1. Na2Nb3F9 (space group C2/m): r2SCAN shifted to the HSE06 gap ideal solar cell efficiency for a 0.5 μm thick absorber with direct absorption only 8.0 %
2. La12Co6Sn (space group Im-3): r2SCAN meta-GGA mean spins by Hirshfeld partitioning (Co) 0.79 μB
3. BaAg2GeTe3Se (space group P1): r2SCAN+rVV10 square root of the per-axis mean-square displacement (MSD) of Ag at 0 K 0.064 Å, square root of the per-axis mean-square displacement (MSD) of Ba at 0 K 0.045 Å, square root of the per-axis mean-square displacement (MSD) of Ge at 0 K 0.044 Å, square root of the per-axis mean-square displacement (MSD) of Te at 0 K 0.044 Å, square root of the per-axis mean-square displacement (MSD) of Se at 0 K 0.049 Å
4. Mg3IrAg (space group Cmcm): r2SCAN meta-GGA electric field gradient (EFG) Vzz at iridium nuclei -8.33 ×10²¹ V/m², electric field gradient asymmetry η at the iridium nucleus 0.15, Ir quadrupolar coupling constant CQ (absolute value) 164 MHz, Ir NQR frequency ν_NQR (highest line) 82.5 MHz, electric field gradient asymmetry η at the silver nucleus 0.67